Computed values

## bare Si(100) p(2×2) surface with tilted dimers, O atom (bonded to C) of intact adsorbed CO2, θ = 0.85 nm⁻²
r²SCAN+rVV10 results
bond distance R(O–C): 1.19 Å
height relative to the topmost heavy atom of the surface before adsorption: 2.5 Å

## amorphous InGaZnO4 generated with a cooling rate of 3 K/ps, Ga atom (bonded to 5 O; 3.41 Å from the defect) at interstitial H (charge -1; as H on metal; nearest metals Zn at 1.6 Å, Zn at 1.8 Å, Ga at 2.8 Å, Ga at 3.0 Å and In at 3.1 Å)
DFT-r2SCAN results
remark: not checked against measurements; a learned potential made the glass; usually not the lowest form at this charge; without the cell's charged background, about 0.2 eV higher per unit of positive charge; with the core hole its sign may differ
initial-state gallium 1s core-electron binding energy minus its mean value in the film without defects: 0.07 eV
defect-induced initial-state shift in the Ga 1s binding energy of the same atom: -0.01 eV